Simulation summary

Formula; Symmetry; Theory; Remark; Energy of mixing from Mg2Zn3Se4Te and Mg2Cd3Se4Te in the R3m structure [meV/atom]
Mg2Zn2CdSe4Te; Cm; r²SCAN; doubtful: it includes the strain energy of another functional's geometry; 4.780